Simulation summary

Task: estimate the SevenNet-l3i5 (machine-learned potential) result for the LaPd$_{2}$In (10$\bar{1}$0) surface [P6$_{3}$/mmc, No. 194] (8.0 Å slab).
Answer: surface energy 0.99 J/m²

Task: estimate the DFT-PBEsol result for the HgGeSe$_{2}$ (100) surface [Pmn2$_{1}$, No. 31] (7.8 Å slab).
Answer: surface energy 0.36 J/m²

In the lab, Ni (Fm-3m) shows a mean surface energy of 2.385 J/m² (high temperature, printed temperature unit doubtful).
Q: What does DFT (LDA) give for the (111) surface of Ni [Fm-3m] (5.9 Å film)?
A: The surface energy is 2.52 J/m².

Q: What does DFT-PBE give for a (001)-oriented surface of titanium mononitride (TiN) (6.3 Å slab) (remark: doubtful: it includes the strain energy of another functional's geometry)?
A: The surface energy is 1.18 J/m².

Task: estimate the DFT-PBEsol result for the wurtzite gallium antimonide (11$\bar{2}$0) surface [P6$_{3}$mc, No. 186] (6.5 Å slab).
Answer: surface energy 0.51 J/m²

Q: What does DFT-PBEsol give for a (100)-oriented surface of indium(I) chloride (InCl) [Cmcm, No. 63] (8.6 Å slab)?
A: The surface energy is 0.17 J/m².

Task: estimate the DFT-PBE result for the (11-20) surface of FeNiSi4 [R-3m] (5.7 Å film) (remark: doubtful).
Answer: surface energy 1.52 J/m²

Q: What does SevenNet-0 (machine-learned potential) give for the alpha-PbO2-type germanium oxide (010) surface (8.1 Å slab)?
A: The surface energy is 1.15 J/m².

Q: What does rSCAN give for the B2 cesium iodide (110) surface (19.1 Å slab) (remark: doubtful: it includes the strain energy of another functional's geometry)?
A: The surface energy is 0.13 J/m².

Task: estimate the DFT-PBE result for the TiIn (11$\bar{2}$0) surface [P$\bar{6}$m2, No. 187] (4.6 Å slab).
Answer: surface energy 0.95 J/m²

Task: estimate the DFT-PBE result for the HfTaC$_{2}$ (11$\bar{2}$0) surface [R$\bar{3}$m, No. 166] (4.8 Å slab).
Answer: surface energy 3.58 J/m²

Q: What does PET-MAD-S 1.6 (machine-learned potential) give for the GeSi$_{2}$N$_{4}$ (010) surface [P2$_{1}$/m, No. 11] (4.5 Å slab)?
A: The surface energy is 2.84 J/m².

Task: estimate the optB88-vdW result for the Pb$_{4}$SnS$_{3}$Te$_{2}$ (010) surface [I4mm, No. 107] (12.5 Å slab) (remark: doubtful: it includes the strain energy of another functional's geometry).
Answer: surface energy 0.29 J/m²

Task: estimate the DFT-PBE result for the LaAlH$_{6}$ (11$\bar{2}$0) surface [R$\bar{3}$m, No. 166] (16.1 Å slab) (remark: doubtful: it includes the strain energy of another functional's geometry).
Answer: surface energy 0.42 J/m²

Task: estimate the PBEsol+D3(BJ) result for the theta-Al$_{2}$Cu (100) surface (12.0 Å slab) (remark: doubtful: it includes the strain energy of another functional's geometry).
Answer: surface energy 2.11 J/m²

Q: What does r2SCAN+D3(BJ)-ATM give for the (100) surface of SrCl2 [Pnnm] (9.9 Å film)?
A: The surface energy is 0.36 J/m².

Task: estimate the rev-vdW-DF2 result for the ordered NiGe$_{0.5}$Si$_{0.5}$ (001) surface [P2$_{1}$/m, No. 11] (17.0 Å slab) (remark: doubtful: it includes the strain energy of another functional's geometry).
Answer: surface energy 1.60 J/m²

Task: estimate the DFT-PBE result for the ordered Ta$_{0.25}$Nb$_{0.75}$N (100) surface [Imm2, No. 44] (5.9 Å slab) (remark: doubtful: it includes the strain energy of another functional's geometry).
Answer: surface energy 2.57 J/m²

Task: estimate the MACE-MPA-0 (machine-learned potential) result for the D023 hafnium trialuminide (100) surface [I4/mmm, No. 139] (6.0 Å slab).
Answer: surface energy 1.65 J/m²

Q: What does DFT-r2SCAN give for the PtNiGe (100) surface [Pmmn, No. 59] (5.6 Å slab)?
A: The surface energy is 1.30 J/m².

As measured, Cu (Fm-3m) has a mean surface energy of 1.72 J/m² (polycrystal).
Task: estimate the DFT-r2SCAN result for a (311)-oriented surface of copper (Cu) (10.7 Å slab).
Answer: surface energy 1.83 J/m²

Task: estimate the MEAM (force field) result for the CrFe$_{2}$ (001) surface [Fmmm, No. 69] (5.9 Å slab) (remark: not the ground state).
Answer: surface energy 2.36 J/m²

Q: What does PBEsol+D3(BJ) give for the ordered In$_{0.5}$Ga$_{0.5}$Se (110) surface [P4/mmm, No. 123] (11.3 Å slab) (remark: doubtful: it includes the strain energy of another functional's geometry)?
A: The surface energy is 0.63 J/m².

Task: estimate the MACE-MPA-0+D3(BJ) (machine-learned potential) result for a (010)-oriented surface of indium monoselenide (InSe) [Pnnm, No. 58] (11.1 Å slab).
Answer: surface energy 0.64 J/m²